Simulation summary

Formula & System & Functional & Remark & net Ru growth per cycle at 200 °C [atoms/nm²] \\
\hline
thermal ALD of Ru on Ru(0001) from RuCl4, then Si2H6 & doses: 10 Pa for 2 s then 100 Pa for 10 s, with 5 s purges & a mean-field microkinetic model on r2SCAN+rVV10//rev-vdW-DF2 (worse than guessing on published processes) & this model missed its lab check; some by-products' volatility is assumed; the precursor may be bound too weakly, as this method favours another spin; self-limited growth, with solid RuSi favoured & 7.9 \\